At the PBEsol level, an isolated Fe adatom at the A-type step (square microfacet) of Hf(0001) (remark: functionals disagree on its spin) shows a first-neighbour Hf distance at the step foot of 2.41 Å and an absolute value of the Hirshfeld magnetic moment at the step's foot of 0.00 μ_B.